Calculated properties

## Ge2TeSe (R3m)
r2SCAN+rVV10 and r2SCAN results
piezoelectric stress coefficient e33 maximized over crystal orientation: 0.98 C m⁻²
max. longitudinal piezo coefficient d: 44.7 pC/N
largest shear piezoelectric modulus d: 62.2 pC/N
magnitude of the piezoelectric charge constant under hydrostatic pressure: 25.7 pC/N
maximum longitudinal piezoelectric voltage coefficient: 237 mV m/N
(k_t²)_max: 18.1 %

## SrAu2GeSe4 (I222)
r2SCAN+rVV10 and r2SCAN results
piezoelectric stress coefficient e33 maximized over crystal orientation: 0.57 C m⁻²
magnitude of the piezoelectric charge constant under hydrostatic pressure: 0.0 pC/N
maximum longitudinal piezoelectric voltage coefficient: 214 mV m/N
(k_t²)_max: 4.8 %
largest effective e31 of a substrate-clamped film: 1.03 C m⁻²

## MgZn2MoN4 (I-42m)
r2SCAN results
piezoelectric stress coefficient e33 maximized over crystal orientation: 0.40 C m⁻²
max. longitudinal piezo coefficient d: 2.3 pC/N
largest shear piezoelectric modulus d: 6.4 pC/N
magnitude of the piezoelectric charge constant under hydrostatic pressure: 0.0 pC/N
maximum longitudinal piezoelectric voltage coefficient: 19.8 mV m/N
(k_t²)_max: 0.5 %

## CdZnTeSe (R3m)
r2SCAN+rVV10 and r2SCAN results
piezoelectric stress coefficient e33 maximized over crystal orientation: 0.13 C m⁻²
max. longitudinal piezo coefficient d: 2.2 pC/N
largest shear piezoelectric modulus d: 3.7 pC/N
magnitude of the piezoelectric charge constant under hydrostatic pressure: 0.1 pC/N
maximum longitudinal piezoelectric voltage coefficient: 24.5 mV m/N
(k_t²)_max: 0.2 %

## CeHf3O8 (P1)
r2SCAN results
piezoelectric stress coefficient e33 maximized over crystal orientation: 2.05 C m⁻²
max. longitudinal piezo coefficient d: 8.4 pC/N
largest shear piezoelectric modulus d: 15.7 pC/N
magnitude of the piezoelectric charge constant under hydrostatic pressure: 7.9 pC/N
maximum longitudinal piezoelectric voltage coefficient: 33.7 mV m/N
(k_t²)_max: 4.6 %

## CdZnS2 (Pmc21)
r2SCAN results
piezoelectric stress coefficient e33 maximized over crystal orientation: 0.33 C m⁻²
max. longitudinal piezo coefficient d: 4.9 pC/N
largest shear piezoelectric modulus d: 8.6 pC/N
magnitude of the piezoelectric charge constant under hydrostatic pressure: 0.7 pC/N
maximum longitudinal piezoelectric voltage coefficient: 59.0 mV m/N
(k_t²)_max: 1.1 %

## Ca2Ru2O7 (Ima2)
r2SCAN and HSE06 results
piezoelectric stress coefficient e33 maximized over crystal orientation: 0.59 C m⁻²
max. longitudinal piezo coefficient d: 2.1 pC/N
largest shear piezoelectric modulus d: 3.3 pC/N
magnitude of the piezoelectric charge constant under hydrostatic pressure: 1.4 pC/N
maximum longitudinal piezoelectric voltage coefficient: 7.9 mV m/N
(k_t²)_max: 0.4 %

## Sr2Sn3O8 (P63mc)
r2SCAN results
piezoelectric stress coefficient e33 maximized over crystal orientation: 0.28 C m⁻²
max. longitudinal piezo coefficient d: 5.5 pC/N
largest shear piezoelectric modulus d: 13.7 pC/N
magnitude of the piezoelectric charge constant under hydrostatic pressure: 0.5 pC/N
maximum longitudinal piezoelectric voltage coefficient: 67.3 mV m/N
(k_t²)_max: 0.7 %

## Cs3Ta(O2)4 (I-42m)
r2SCAN results
piezoelectric stress coefficient e33 maximized over crystal orientation: 0.12 C m⁻²
max. longitudinal piezo coefficient d: 7.0 pC/N
largest shear piezoelectric modulus d: 23.5 pC/N
magnitude of the piezoelectric charge constant under hydrostatic pressure: 0.0 pC/N
maximum longitudinal piezoelectric voltage coefficient: 97.3 mV m/N
(k_t²)_max: 0.5 %

## Mg2SiO4 (I-42d)
r2SCAN results
piezoelectric stress coefficient e33 maximized over crystal orientation: 0.89 C m⁻²
max. longitudinal piezo coefficient d: 9.6 pC/N
largest shear piezoelectric modulus d: 29.4 pC/N
magnitude of the piezoelectric charge constant under hydrostatic pressure: 0.0 pC/N
maximum longitudinal piezoelectric voltage coefficient: 99.2 mV m/N
(k_t²)_max: 7.4 %

## Zn2MnSbO6 (P1)
r2SCAN+U and HSE06 results
piezoelectric stress coefficient e33 maximized over crystal orientation: 0.69 C m⁻²
max. longitudinal piezo coefficient d: 4.8 pC/N
largest shear piezoelectric modulus d: 8.1 pC/N
magnitude of the piezoelectric charge constant under hydrostatic pressure: 2.0 pC/N
maximum longitudinal piezoelectric voltage coefficient: 35.8 mV m/N
(k_t²)_max: 1.6 %

## CuBSeS (I212121)
r2SCAN results
piezoelectric stress coefficient e33 maximized over crystal orientation: 0.09 C m⁻²
max. longitudinal piezo coefficient d: 0.5 pC/N
largest shear piezoelectric modulus d: 2.3 pC/N
magnitude of the piezoelectric charge constant under hydrostatic pressure: 0.0 pC/N
maximum longitudinal piezoelectric voltage coefficient: 6.5 mV m/N
(k_t²)_max: 0.0 %

## SrIn(BF4)F2 (P1)
r2SCAN+rVV10 and r2SCAN results
piezoelectric stress coefficient e33 maximized over crystal orientation: 0.54 C m⁻²
magnitude of the piezoelectric charge constant under hydrostatic pressure: 17.9 pC/N
(k_t²)_max: 11.5 %
peak electromechanical coupling k² of the shear thickness mode: 12.5 %
largest effective e31 of a substrate-clamped film: 0.35 C m⁻²
maximum energy harvesting figure of merit: 2.2 GPa

## AgCu3In4Te8 (P1)
r2SCAN+rVV10 and r2SCAN results
piezoelectric stress coefficient e33 maximized over crystal orientation: 0.04 C m⁻²
max. longitudinal piezo coefficient d: 0.8 pC/N
largest shear piezoelectric modulus d: 2.0 pC/N
magnitude of the piezoelectric charge constant under hydrostatic pressure: 0.0 pC/N
maximum longitudinal piezoelectric voltage coefficient: 6.6 mV m/N
(k_t²)_max: 0.0 %

## In3AsSe2S (Pmn21)
r2SCAN+rVV10 and r2SCAN results
piezoelectric stress coefficient e33 maximized over crystal orientation: 0.27 C m⁻²
max. longitudinal piezo coefficient d: 6.7 pC/N
largest shear piezoelectric modulus d: 14.9 pC/N
magnitude of the piezoelectric charge constant under hydrostatic pressure: 0.7 pC/N
maximum longitudinal piezoelectric voltage coefficient: 70.5 mV m/N
(k_t²)_max: 1.4 %

## SrMnIrO6 (P312)
r2SCAN+U and HSE06 results
piezoelectric stress coefficient e33 maximized over crystal orientation: 0.09 C m⁻²
max. longitudinal piezo coefficient d: 0.1 pC/N
largest shear piezoelectric modulus d: 4.3 pC/N
magnitude of the piezoelectric charge constant under hydrostatic pressure: 0.0 pC/N
maximum longitudinal piezoelectric voltage coefficient: 0.8 mV m/N
(k_t²)_max: 0.0 %